compound  symmetry  case  theory  remark  energy of substitution [eV]
La2CuSbS5  Ima2  P substituting for Sb, 1 in 4  DFT (PBEsol)  doubtful: it relaxed to a cell whose proportions differ from the given one's by over 8%  0.39
intermetallic TiAl3  #12  Zr_Ti, 1/9 substitution  HSE06 hybrid DFT  -  0.23
Hf5Si3  P63/mcm  Ca substituting for Hf (15-fold site), 1 in 20  rev-vdW-DF2  doubtful: it includes the strain energy of another functional's geometry  1.26
NaCl-type GaN  -  Be_Ga, 1/27 substitution  DFT (PBEsol)  -  0.33
GeCu2O4  Fddd  Mo substituting for Ge, 1 in 4  DFT (PBEsol)  -  -1.37
titanium tantalum nitride Ti5Ta3N4  #99  Nb_Ti (site 1 of 5), 1/20 substitution  HSE06 hybrid DFT  -  0.26
triclinic BiTaO4  -  Ge_Ta (site 1 of 2), 1/4 substitution  BLYP  doubtful: it includes the strain energy of another functional's geometry  8.19
intermetallic BaAu4Bi  #216  Ga_Au, 1/16 substitution  HSE06 hybrid DFT  -  0.05
intermetallic Fe5Al  #12  Ni_Fe (next to 8 Fe), 1/20 substitution  r2SCAN meta-GGA  -  0.18
triclinic CaGe2O5  -  Ta_Ca, 1/4 substitution  SCAN+rVV10  doubtful: it includes the strain energy of another functional's geometry  5.25
Ag3Cu3P2S8  P1  Hg substituting for Cu (site 2 of 3), 1 in 6  SCAN+rVV10  doubtful: it includes the strain energy of another functional's geometry  1.81
Mn2Co4AlGe  R-3m  Mg substituting for Mn, 1 in 8  WC  doubtful: it includes the strain energy of another functional's geometry  0.68
L12 Ni3Ge  Pm-3m  Ga substituting for Ge, 1 in 8  HSE06 hybrid DFT  doubtful: it includes the strain energy of another functional's geometry  0.09
MgTl2SnS4  I-42m  Bi substituting for Sn, 1 in 4  r2SCAN+rVV10  doubtful: it includes the strain energy of another functional's geometry  1.78
ordered Cd0.875Hg0.125S0.75Te0.25  #156  Cl_S (site 1 of 6), 1/18 substitution  SOGGA11  doubtful: it includes the strain energy of another functional's geometry  0.42
tantalum silicide Ta2Si  #140  Cd_Ta, 1/16 substitution  r2SCAN meta-GGA  -  2.53